Computed values

According to r²SCAN, monoclinic Ca₈CuZn₂ in C2/m, No. 12 has a 3d-projected electron count per Cu site in the occupied bands of 9.9, a barycentre of the filled part of the Cu 3d band referenced to the Fermi energy of -2.70 eV, a 3d-projected electron count per Zn site in the occupied bands of 10 and a barycentre of the filled part of the Zn 3d band referenced to the Fermi energy of -7.07 eV.